Computed values

Q: What does r2SCAN meta-GGA give for Pr2ThS5 in No. 62?
A: The hole mass (along a) is 0.77 m_e, the hole mass (along c) is 0.96 m_e and the hole mass (along b) is 1.4 m_e.

Q: What does r2SCAN meta-GGA give for Y3RhZn8 in R3m?
A: The wavelength (dip in reflectance) is 390 nm and the reflectance (dip in reflectance) is 46 %.

Task: estimate the r2SCAN+rVV10 result for Na3BaSr2Bi3 in Amm2.
Answer: formation energy -0.94 eV per atom

Q: What does r2SCAN+U give for YbFePoO6 in No. 163?
A: The volume is 12.8 Å³ per atom.

Q: What does r2SCAN meta-GGA give for Pt7Ga2Sn in No. 139?
A: The reflectance (450 nm) is 59 %, the reflectance (550 nm) is 61 %, the reflectance (633 nm) is 61 % and the reflectance (650 nm) is 62 %.

Task: estimate the r2SCAN meta-GGA result for ZrFe5Ga7 in No. 44.
Answer: electrons per atom (filled shells, Ga 4p) 2.3 and band centre from the Fermi level (filled shells, Ga 4p) -4.05 eV

Task: estimate the r2SCAN meta-GGA result for Zr5SbP2 in No. 140.
Answer: electrons per atom (filled shells, Zr 4d) 3.2, band centre from the Fermi level (filled shells, Zr 4d) -1.97 eV, electrons per atom (filled shells, Sb 5s) 1.4, band centre from the Fermi level (filled shells, Sb 5s) -10.29 eV, electrons per atom (filled shells, Sb 5p) 3.6 and band centre from the Fermi level (filled shells, Sb 5p) -3.60 eV

Q: What does r2SCAN+U give for TlFeW2O8 in No. 164?
A: The electron mass (in the ab plane) is 2.7 m_e.

Q: What does r2SCAN+rVV10 give for LaAuBi2 in No. 139?
A: The unscreened plasma energy of free electrons is 4.21 eV, the least unscreened plasma energy over polarisations is 2.07 eV, the lowest plasmon is 12.81 eV, the sunlight absorbed by an opaque piece is 40 %, the daylight through a 10 nm film is 17 % and the width of hyperbolic range is 0.00 eV.

Q: What does r2SCAN+U give for Ca2CoPtO6 in No. 2?
A: The states at the Fermi level is 0.52 per eV per atom.

Q: What does r2SCAN meta-GGA give for Sc3Zr3RhTe2 in P-62m?
A: The electrons per atom (filled shells, Te 5s) is 1.7, the band centre from the Fermi level (filled shells, Te 5s) is -12.75 eV, the electrons per atom (filled shells, Te 5p) is 4.4 and the band centre from the Fermi level (filled shells, Te 5p) is -4.63 eV.

Q: What does r2SCAN meta-GGA give for Zr3TiSb2 in Immm?
A: The sizes of spin moments (with spin-orbit coupling, Ti) is 0.82 μB.

Q: What does r2SCAN meta-GGA give for TiPtZn in No. 189?
A: The electrons per atom (filled shells, Ti 3d) is 3.0, the band centre from the Fermi level (filled shells, Ti 3d) is -1.89 eV, the electrons per atom (filled shells, Pt 5d) is 9.0, the band centre from the Fermi level (filled shells, Pt 5d) is -3.99 eV, the electrons per atom (filled shells, Zn 3d) is 9.9 and the band centre from the Fermi level (filled shells, Zn 3d) is -7.33 eV.

Task: estimate the r2SCAN shifted to the HSE06 gap result for PbC4NH5S2 in No. 2.
Answer: refractive index at long wavelengths 2.17, electronic permittivity 4.72, refractive index at 589 nm 2.31, birefringence at long wavelengths 0.306, birefringence at 589 nm 0.386 and Abbe number 9.7

Q: What does r2SCAN meta-GGA give for Ag5(AsO4)Se in No. 129?
A: The calculated least direct gap is 0.75 eV.

Task: estimate the r2SCAN+rVV10 result for Mn2RhTe6 in No. 162 (remark: metallic, and in good metals electrons carry most of the heat).
Answer: bulk over shear modulus 2.32, longitudinal sound speed 3.00 km/s, transverse sound speed 1.57 km/s, mean sound speed 1.75 km/s, Debye temperature 177 K and minimum lattice thermal conductivity 0.39 W/(m K)

Task: estimate the r2SCAN meta-GGA result for Y3Mg3Au2Al in No. 189.
Answer: nearest neighbours (Mg–Al) 2.80 Å, nearest neighbours (Mg–Au) 2.92 Å and nearest neighbours (Y–Au) 3.08 Å

Task: estimate the r2SCAN meta-GGA result for Zr2VAgN in No. 123.
Answer: formation energy -0.79 eV per atom

Task: estimate the r2SCAN meta-GGA result for TiHg in No. 123.
Answer: formation energy -0.12 eV per atom

Task: estimate the r2SCAN meta-GGA result for La2PdSi in No. 38.
Answer: interband ε2 (3 eV) 11 and interband ε2 (5 eV) 7.6

Task: estimate the r2SCAN meta-GGA result for Sc3CrAl3Si2 in No. 189.
Answer: states at the Fermi level per eV per atom of its element (Sc 3d) 0.41, states at the Fermi level per eV per atom of its element (Cr 3d) 0.66, states at the Fermi level per eV per atom of its element (Al 3p) 0.13 and states at the Fermi level per eV per atom of its element (Si 3p) 0.084

Q: What does r2SCAN+rVV10 give for BaPdScSe3 in No. 62?
A: The mean Bader charge (Ba) is 1.42 e, the mean Bader charge (Pd) is -0.05 e, the mean Bader charge (Sc) is 1.79 e and the mean Bader charge (Se) is -1.06 e.

Q: What does r2SCAN meta-GGA give for SrInGa in No. 12?
A: The plasma frequency is 2.80 eV, the rms Fermi velocity is 5.80 ×10⁵ m/s, the resistivity times mean free path is 39.2 ×10⁻¹⁶ Ω m², the lowest plasma frequency is 2.26 eV, the highest plasma frequency is 3.29 eV and the resistivity times mean free path along best axis is 29.9 ×10⁻¹⁶ Ω m².

Task: estimate the r2SCAN meta-GGA result for Y6Ge2PSe3 in No. 12.
Answer: colour CIELAB (L*) 64, colour CIELAB (a*) 2, colour CIELAB (b*) 3 and colour CIELAB (C*) 3